DFT results

At the PBEsol level, a neutral missing Pb atom (next to 2 S, 1 Se and 3 Te) in Pb4SSeTe2 [P2/m] (32-atom cell, from the pure elements) shows a formation energy of 2.2 eV.
At the PBEsol level, a neutral missing La atom (site 1 of 5) in La14InSn intermetallic [P4/mmm] (32-atom cell, from the pure elements) shows a formation energy of 1.5 eV.
According to r²SCAN+SOC, a neutral Ga-on-Rh antisite in Sc4RhZnGa2 [R-3m] (32-atom cell, from the pure elements) has a formation energy of 0.7 eV.
At the MACE-MPA-0 (machine-learned potential) level, a neutral H interstitial in NbCuSe2 [P63mc] (32-atom cell, from the pure elements) shows a formation energy of -0.3 eV.
According to PBEsol, a neutral missing W atom (next to 6 Ta and 2 W) in Ta3W5 intermetallic [Im-3m] (32-atom cell, W-rich) has a formation energy of 3.8 eV.
At the LDA level, a neutral missing Si atom in willemite-II Si3N4 (28-atom cell, N-rich) shows a formation energy of 7.6 eV.
At the SCAN+rVV10 level, a neutral H interstitial defect in indium cadmium gallium fluoride (InCdGaF6) [P312] (27-atom cell, from the pure elements) (remark: doubtful: it includes the strain energy of another functional's geometry) shows a formation energy of 2.2 eV.
According to HSE06, a neutral missing Mo atom (site 4 of 4) in TiNbMo6 intermetallic [Amm2] (32-atom cell, from the pure elements) (remark: doubtful: it includes the strain energy of another functional's geometry) has a formation energy of 3.7 eV.
At the LDA level, a neutral Ta-on-W antisite in TaWS4 [R3m] (24-atom cell, from the pure elements) (remark: doubtful: it includes the strain energy of another functional's geometry) shows a formation energy of -0.8 eV.
According to r2SCAN, neutral Cu on the Pd site (next to 6 Cu and 6 Pd) in Pd5Cu4 intermetallic [I4/mmm] (27-atom cell, Cu-rich) has a formation energy of -0.3 eV.
According to r2SCAN, neutral Ge on the Mo site (next to 2 Ti) in titanium molybdenum germanide (TiMo5Ge2) [P-4m2] (32-atom cell, from the pure elements) has a formation energy of 1.8 eV.
At the optB86b-vdW level, neutral Cd on the Zn site (next to 4 Se) in Cd4Zn2Se5Te [P3m1] (36-atom cell, from the pure elements) (remark: doubtful: it includes the strain energy of another functional's geometry) shows a formation energy of 0.0 eV.
According to SevenNet-l3i5 (machine-learned potential), neutral Cd on the Mg site (next to 1 S and 3 Te) in Mg2Cd3S4Te [R3m] (40-atom cell, from the pure elements) has a formation energy of 1.1 eV.
At the PBEsol level, a neutral Si vacancy in Ba2CuGeSi2 [Fmmm] (24-atom cell, from the pure elements) shows a formation energy of 2.0 eV.
According to r2SCAN, a neutral H interstitial in WMo2VTe8 [P-6m2] (36-atom cell, from the pure elements) (remark: doubtful: it includes the strain energy of another functional's geometry) has a formation energy of 0.0 eV.
At the r2SCAN level, neutral Ba on the Bi site in barium silver bismuth sulfide (BaAgBiS3) [P21/m] (24-atom cell, from the pure elements) shows a formation energy of -2.8 eV.